Calculated properties

Formula & Space group & System & Method & Remark & Result & lab value \\
\hline
gaseous SnH2(NHMe) & - & name: dihydrido(methylamido)tin & ωB97M-V//ωB97X-D3(BJ) & not checked against measurements & EA_ad 1.83 eV & - \\
beta-Si₃N₄ & - & C on the Si site complexed with a N-site vacancy, minimum-energy configuration at every charge state & HSE06 & the supercell may bias an open shell's anisotropy; not checked against measurements & hydrostatic strain-induced shift in formation energy for charge state q = 0 at ΔV/V = -1.5% -255 meV; hydrostatic strain-induced shift in formation energy for charge state q = 0 at ΔV/V = +1.5% 232 meV; strain-induced shift in formation energy under -2% in-plane biaxial strain on (001), charge state q = 0 -444 meV; strain-induced shift in formation energy under +2% in-plane biaxial strain on (001), charge state q = 0 241 meV; E_form(ε = -1%) − E_form(ε = 0), uniaxial σ ∥ [100], q = 0, lowest-energy orientation -214 meV; E_form(ε = +1%) − E_form(ε = 0), uniaxial σ ∥ [100], q = 0, lowest-energy orientation -60 meV & - \\
e + IrOCl₃ → O + IrCl₃+ + 2e (dissociative ionization, gas phase) & - & - & B2GP-PLYP-D3(BJ)//ωB97X-D3(BJ) & not checked against measurements; a ground state's spin is unsure & thermochemical threshold Eth(0 K) 13.50 eV & - \\
Mo/a-Al₂O₃/Mo junction with (110)-oriented electrodes & - & O atom (bonded to 4 Al at 1.82 to 2.08 Å; 3.1 Å into the amorphous Al2O3 from the electrode's outer plane) in a stack & PBEsol ΔSCF on r2SCAN geometries & atoms' shifts narrowly missed their lab check; one small model of the interface; the stack has a lower, rebuilt form; the shift's zero is unsure by a few tenths of an eV & O 1s peak shift toward higher binding energy from the average position in a-Al₂O₃ at 3 to 5.5 Å from the metal surface 0.00 eV; initial-state O 1s core-level BE shift (zero at the mean line 3–5.5 Å from the metal in amorphous Al₂O₃) 0.02 eV; final-state screening component of the O 1s XPS shift relative to the mean line 3–5.5 Å into the amorphous Al₂O₃ from the metal -0.02 eV & - \\
H-capped Si(111) with H bonded 1:1 to the top-layer Si atoms & - & C atom (in C9H24HfN3; bonded to 3 H and N; one of 3 alike) of the adsorbed product of the step Si-H* + Hf(NEtMe)4 → Si-Hf(NEtMe)3* + HNEtMe, at a coverage of 0.87/nm² & r2SCAN ΔSCF on r2SCAN+rVV10 geometries & its lab check passed, but had no case like this; the product may have lower forms & C 1s XPS binding energy referred to the vacuum level of the surface before adsorption and calibrated to a single measured peak 290.64 eV & - \\
the aqueous cleavage of the Si-N bond of Si(NHSiH3)2(OH)-NHSiH3 (a cluster model of silicon nitride) by HF & - & 3 further explicit waters, etchant at 1 mol/L, associative path & r2SCAN-D4/SMD//B3LYP-D4 & this method missed its lab check; ωB97M-V's Si-N barriers are far below those from measured etch rates & activation free energy at 25 °C (largest rise from the reactants or any earlier minimum) 44.8 kJ mol⁻¹; per-bond log10 TST rate (rate in s⁻¹) for 1 M etchant at T = 25 °C 5.0 & - \\
amorphous In-Ga-Zn oxide (In:Ga:Zn = 1:3:2) & - & Ga atom (bonded to 4 O at 1.87 Å), defect-free, quenched sample 7 & LAK on r2SCAN geometries & such values missed their lab check; a learned potential made the glass & ⁷¹Ga quadrupole coupling C_Q (eQV_zz/h) 34.9 MHz & - \\
hydroxylated monoclinic HfO2(-111), with 2.3 terminal OH and 2.3 bridging OH per nm² & - & Cl atom (bonded to Ta; Cl-Ta 2.33 Å) of intact adsorbed TaCl5, coverage 0.76 per nm² & PBEsol ΔSCF on r2SCAN+rVV10 geometries & not checked against measurements; a bond of the surface opens & ΔEb(Cl 2p3/2) relative to the Ta-bound Cl site in an isolated TaCl₅ molecule (2.27 Å from its non-H neighbor) -2.60 eV & - \\
low-density a-InGaZnO₄ (ρ = 4.75 g/cm³) & - & O atom (bonded to 3 In and 1 Zn; 2.93 Å from the defect) at an O vacancy holding one H (charge +1; as H on metal; the missing O was bonded to 2 In and 1 Ga; nearest metals Ga at 1.8 Å, In at 2.3 Å, In at 2.7 Å, Zn at 3.2 Å and In at 3.5 Å) & r2SCAN & such values missed their lab check; a learned potential made the glass & NQCC C_Q for ¹⁷O 2.24 MHz; η (EFG) 0.73 & - \\
SiF3CH3 adsorbed on Ru(0001) & - & - & rev-vdW-DF2 & - & C–H bond length in the adsorbate 1.10 Å; C–Si bond length in the adsorbate 1.83 Å; r_max(Si–F), adsorbate-internal bonds 1.60 Å & - \\
W & Im3̄m, no. 229 & He interstitial at the (112) coherent twin boundary & r2SCAN & not checked against measurements; may not be converged with the cell's size & ΔE_seg, most favourable site in the fault, negative values favouring segregation -1.146 eV & - \\
gas-phase dissociative electron attachment e⁻ + Co(EtCp)2 → Co(EtCp) + EtCp⁻ & - & - & PBE0-D3(BJ)//ωB97X-D3(BJ) & not checked against measurements & thermochemical threshold Eth(0 K) 2.00 eV & - \\
amorphous In-Ga-Zn oxide (In:Ga:Zn = 1:1:4) & - & hydroxyl's O at interstitial H (charge +1) & LAK with a full core hole on r2SCAN geometries & such values missed their lab check; a learned potential made the glass; some sites include a lasting rearrangement of the glass & average centre of mass of the K-edge X-ray absorption spectra of the 4 oxygen atoms bound to 1 In and 2 Zn, taken between 528 and 548 eV with 1 eV broadening on an energy axis calibrated to the measured ZnO peak 539.49 eV; O K-edge XAS centroid (528–548 eV, 1 eV broadening, calibrated to the measured ZnO peak, averaged over the 3 O sites bonded to 3 Zn) 539.43 eV; mean change in the oxygen K-edge X-ray absorption onset energy of the same atom on introducing the defect (15 sites) 1.86 eV; minimum signed shift among 15 sites of the O K-edge NEXAFS onset from that of the same atom in the defect-free cell 1.25 eV; defect-induced shift of the O K-edge XAS onset for the same atom (highest of 15 sites) 2.50 eV; 1σ(ΔE_onset) for O K-edge absorption over 15 sites 0.31 eV & - \\
aqueous cleavage of the Si-O bond of Si(OSiH3)2(SiH3)-OSiH3 (a cluster model of silicon's native oxide) by HF2⁻ & - & 3 added explicit waters, c(etchant) = 1 mol/L, along the associative path & r2SCAN-D4/SMD//B3LYP-D4 & this method missed its lab check & Gibbs free energy of the reactant complex relative to the separated reactants at 25 °C 31.8 kJ mol⁻¹; free energy of the Si–F bond-forming transition state TS1 relative to the isolated reactants at 25 °C 41.0 kJ mol⁻¹; ΔG(separated reactants → intermediate adduct) at 25 °C 33.5 kJ mol⁻¹; Gibbs free energy ΔG at 25 °C of the second transition state, in which the Si–O bond breaks and H is transferred, referenced to infinitely separated reactants 51.6 kJ mol⁻¹; product-complex free energy at 25 °C, referenced to the free reactants 6.4 kJ mol⁻¹ & - \\
monoclinic Ga₂O₃ & - & Fe on the Ga site, minimum-energy configuration at every charge state & HSE06 & not checked against measurements & acceptor ionization energy (-1/0) 3.75 eV; pressure derivative of the (0/-1) level position above the valence-band maximum 21 meV/GPa; pressure coefficient of the energy separation from the (0/-1) level up to the CBM 25 meV/GPa & Ga2O3 (β, C2/m): defect level below the conduction band 0.8 eV (for Fe, deep acceptor, mainly on octahedral Ga(II) site) \\
gas-phase abstraction reaction of H atoms with IrCl(CO)₃ to give Ir(CO)₃ and HCl & - & - & ωB97X-D3(BJ) & - & Hirshfeld partial charge on the Ir atom of the first product -0.07 e; H-Cl distance (new bond, second product) 1.28 Å; H–Cl Mayer bond order in the second product (new bond) 0.99 & - \\
aqueous [Pd(OH)3(H2O)3]⁺ & - & octahedral, singlet & ωB97M-V/SMD//B3LYP-D4 with no outer waters & - & HOMO energy -11.130 eV; LUMO energy (may be a diffuse state) -1.336 eV; continuum-model energy of solvation -342.1 kJ mol⁻¹; dipole moment μ about the centre of mass 5.51 D & - \\
a-In-Zn-O (In:Zn = 1:1) containing an H_i defect & - & 162-atom supercell, sample 2 & r2SCAN & a learned potential made the glass; not checked against measurements; the RPA puts such levels lower in energy; the trap may ionise in a larger cell & depth of the thermodynamic transition level ε(+1/-1) below the CBM, using the most stable site for each charge -0.81 eV & - \\
bond-breaking step MoOCl* → MoCl* + O* on oxygen-precovered molybdenum (110), 10.7 O nm⁻² & - & 1.12 nm² surface supercell & r2SCAN+rVV10//rev-vdW-DF2 & the same calculation in rev-vdW-DF2 missed its lab check on clean surfaces' barriers; the layer rearranges into a higher form than its reference, and a lower one may exist; the layer has a lower arrangement that the search missed; the barrier may be too high, as the path starts above the reactants' lowest state; the saddle has no imaginary mode on a rigid slab & activation barrier relative to the adsorbed reactant 1.30 eV & - \\
atomic S adsorbed on Si0.5Ge0.5(100)-(2×1), with one H on each dimer atom & - & coverage 0.82 per nm² & ωB97M-V//r2SCAN+rVV10 & not checked against measurements; one random arrangement of the alloy; a bond of the surface opens & binding energy to the surface (negative if bound) -4.22 eV & - \\
isolated Ca⁰–Hf⁰ atom pair & - & energetically most favorable electronic state identified & scalar-relativistic r2SCAN & - & E_HOMO at R = 1.3 Å -3.50 eV; E_HOMO at R = 1.4 Å -3.00 eV; E_HOMO at R = 1.5 Å -2.67 eV; E_HOMO at R = 1.6 Å -2.47 eV; E_HOMO at R = 1.8 Å -2.73 eV; E_HOMO at R = 2 Å -2.94 eV & - \\
gas-phase reaction MoOF4 + SiCl(OSiH3)3 → Mo(OSi(OSiH3)3)ClF4 & - & second reactant: a molecular model of a chloride; surface modeled: silica & ωB97M-V//ωB97X-D3(BJ) & not checked against measurements & ΔH‡(298 K) relative to separated reactants on the singlet surface 116.2 kJ mol⁻¹ & - \\
an isolated pair of neutral Se and Mo atoms & - & lowest electronic state found, spin-unrestricted & scalar-relativistic ωB97M-V & unlike r2SCAN's & number of unpaired electrons (nα − nβ) at r = 0.3 Å 2; number of unpaired electrons (nα − nβ) at r = 1.4 Å 2; number of unpaired electrons (nα − nβ) at r = 1.5 Å 2; number of unpaired electrons (nα − nβ) at r = 1.6 Å 2; number of unpaired electrons (nα − nβ) at r = 1.8 Å 2 & - \\
amorphous mixed oxide of indium, gallium and zinc in the atomic proportions 2:3:1 & - & In atom (neighbours O at 2.10, 2.12, 2.22, 2.25 and 2.64 Å; H at 1.79 Å; nearest metal Ga at 3.25 Å; 1.79 Å from the defect) at interstitial H (charge -1; as H on metal; nearest metals In at 1.8 Å, Ga at 1.8 Å, Zn at 2.8 Å, Ga at 3.0 Å and In at 3.1 Å) & r2SCAN ΔSCF & not checked against measurements; a learned potential made the glass; usually not the lowest form at this charge; without the cell's charged background, about 0.2 eV higher per unit of positive charge & indium 3d core-level binding energy minus its mean value in the film without defects -0.08 eV & - \\